DFT results

formula & space group & functional & remark & E$_{f}$ [eV per atom] \\
\hline
tetragonal BaSr$_{2}$SnO & P4/mmm & MACE-MPA-0+D3(BJ) (machine-learned potential) & - & -1.60 \\
tetragonal Ca$_{2}$TaO$_{4}$ & I4/mmm & TM & - & -2.85 \\
orthorhombic Ti$_{3}$Cu$_{2}$NiGa$_{2}$Al & Amm2 & SevenNet-0 (machine-learned potential) & - & -0.44 \\
monoclinic AuSb & P2$_{1}$/m & r2SCAN & doubtful: it includes the strain energy of another functional's geometry & 0.02 \\
orthorhombic LaLuO$_{3}$ & Pnma & MACE-MPA-0+D3(BJ) (machine-learned potential) & - & -3.83 \\
trigonal SnMo$_{2}$Se$_{2}$Te$_{4}$ & P3m1 & PET-OMat-S (machine-learned potential) & doubtful: it includes the strain energy of another functional's geometry & -0.19 \\
tetragonal Ru$_{4}$IrPdGe$_{2}$ & P$\bar{4}$m2 & SevenNet-l3i5 (machine-learned potential) & - & 0.02 \\
monoclinic MgSbTe$_{2}$Cl & C2/m & PBEsol & - & -0.69 \\